Computed values

Q: What does HISS give for Au₃Ag [Cmmm]?
A: The mean atomic volume is 17.5 Å^3/atom.

Q: What does HLE17 give for Ga substituting for Nb in fergusonite YNbO4 [C2/c] (1 in 4)?
A: The total spin magnetic moment of the cell is 2.002 μB and the largest on-site spin moment is 0.720 μB.

Q: What does DFT-PBEsol give for a neutral Au-on-Ga antisite in ScAuGa [P-6m2] (36-atom cell, from the pure elements) (remark: doubtful)?
A: The defect formation energy is 0.32 eV.

Task: estimate the DFT-PBEsol result for the (101̄0) Ta₂RuAl₃ surface [P6₃/mmc] (t_film = 4.4 Å).
Answer: electron work function 4.02 eV

Q: What does optB88-vdW give for neutral Hf on the Sc site (Hf_Sc) in ScHfN [P3m1] (supercell size: 27 atoms)?
A: The DOS within ~0.4 eV of EF is 0.722 states/eV per atom.

Task: estimate the DFT (LDA) result for the (100) Nb₂Ti₃C₅ surface [C2/m] (t_film = 8.9 Å).
Answer: electron work function 3.82 eV

Task: estimate the HISS result for Mn₈Al₇As [Cmmm] (intermediate defect pair).
Answer: DOS within ~0.4 eV of EF 0.341 states/eV per atom, electron spin polarization in an energy window around EF -45.46 %, total spin magnetic moment of the cell 59.35 μB and largest on-site spin moment 3.977 μB

Q: What does MS-B86bl give for a Cu dopant on a Ge site (Cu_Ge) in thortveitite-type In₂Ge₂O₇ [C2/m] (1 of 6 replaced)?
A: The total spin magnetic moment of the cell is 1 μB and the largest on-site spin moment is 0.344 μB.

Task: estimate the MS0 result for Rb3RhH6 [Fm-3m].
Answer: mean atomic volume 16.6 Å^3/atom

When UMo6S8 (R-3) is measured, a = 9.05, c = 11.32 Å (rhombohedral, hexagonal axes).
Task: estimate the DFT-PBEsol result for Chevrel-phase UMo₆S₈.
Answer: a 8.873 Å and unit-cell parameter c 11.32 Å

Task: estimate the SOGGA result for the (010) surface of Cu2CdSiSe3Te [Cm] (4.1 Å film).
Answer: E_surf 0.42 J/m^2

Q: What does DFT-HSE06 give for AuInBi [C2/m]?
A: The mean atomic volume is 26.4 Å^3/atom.

Q: What does HSE12 give for Mn2TiS4 [Cm]?
A: The magnetic moment per atom is 0.86 Bohr magnetons per atom.

Task: estimate the DFT-PBEsol result for NbMoW₆ [Pmmm].
Answer: mean atomic volume 15.8 Å^3/atom

Q: What does DFT-HSE06 give for neutral Ag on the Cr site (Ag_Cr) in Rb₂AgCrCl₆ [Fm3̄m] (supercell size: 40 atoms)?
A: The largest on-site spin moment is 2.900 μB.

Q: What does DFT-PBEsol give for a (110)-oriented slab of Fe₄CoAl (approximately 8 Å thick)?
A: The magnetic moment per atom is 1.80 Bohr magnetons per atom.

Task: estimate the DFT-PBEsol result for the (112̄0) WTi₂VC₄ surface [R3m] (t_film = 7.5 Å).
Answer: E_surf 3.43 J/m^2

Task: estimate the MACE-MPA-0+D3(BJ) (machine-learned potential) result for a Br dopant on an O site (Br_O) (site 2 of 2) in CaIrO3-type MgSiO₃ (1 of 36 replaced).
Answer: substitutional energy 7.13 eV

Task: estimate the DFT-r2SCAN result for the (010) surface of Ta3Al [Cmcm] (4.7 Å film).
Answer: electron work function 4.55 eV

Q: What does r2SCAN+D3(BJ) give for Sn₂GeSSe₅ [P3m1]?
A: The a is 3.726 Å and the unit-cell parameter c is 18.49 Å.

Q: What does DFT-r2SCAN give for a neutral Na monovacancy (V_Na) in post-perovskite NaZnF₃ (supercell size: 30 atoms) (remark: doubtful)?
A: The theoretical width of the largest electronic gap close to EF is 5.135 eV.

Task: estimate the DFT-r2SCAN result for a Sn dopant on a Ni site (Sn_Ni) in tetrataenite (NiFe) (25% Sn substitution).
Answer: DOS within ~0.4 eV of EF 0.599 states/eV per atom, electron spin polarization in an energy window around EF -44.18 %, total spin magnetic moment of the cell 12.86 μB and largest on-site spin moment 2.885 μB

Q: What does DFT-HSE06 give for CaH₂PbO₂Br₂ [Cm]?
A: The theoretical width of the largest electronic gap close to EF is 4.201 eV and the theoretical energy gap between occupied and unoccupied states is 4.201 eV.

Q: What does BEEF-vdW give for the (010) GeSiCSn surface [Pmm2] (t_film = 9.4 Å)?
A: The DOS within ~0.2 eV of EF is 0.328 states/eV per atom.